- Cr₁₂Co₃Ru (Fm-3, No. 202): SevenNet-0 (machine-learned potential) formation energy per atom -0.07 eV/atom
- Sr₃Si₂As₄ (C2/c, No. 15): mBEEF (remark: doubtful: it includes the strain energy of another functional's geometry) formation energy per atom -0.95 eV/atom
- Ti2Cr2Al7Ga5 (I-42m): TM (remark: doubtful: it includes the strain energy of another functional's geometry) formation energy per atom -0.31 eV/atom
- BaCrS₃ (P6₃/mmc, No. 194): HSE06 hybrid DFT (remark: doubtful: it includes the strain energy of another functional's geometry) formation energy per atom -1.29 eV/atom
- PtPd₂Te₃Se₃ (R3, No. 146), 2D form, 1 layer: rVV10 formation energy per atom -0.10 eV/atom
- Mg₄IrRh₃ (R-3m, No. 166): r2SCAN meta-GGA formation energy per atom -0.42 eV/atom
- HfZrSi2Se8 (I-4): DFT (PBEsol) formation energy per atom -0.70 eV/atom
- BiSbSeTe₂ (P2/m, No. 10): rev-vdW-DF2 formation energy per atom -0.24 eV/atom
- RuNiGaAl (Pmmm, No. 47): N12 formation energy per atom -0.64 eV/atom
- Hf₂AsP (P6₃/mmc, No. 194): r2SCAN meta-GGA (remark: doubtful: it includes the strain energy of another functional's geometry) formation energy per atom -1.36 eV/atom
- AlIn₃AsSb₃ (Cm, No. 8): r2SCAN meta-GGA formation energy per atom -0.29 eV/atom
- Sr₃RhC₃P₂N (Pm, No. 6): N12 formation energy per atom -0.20 eV/atom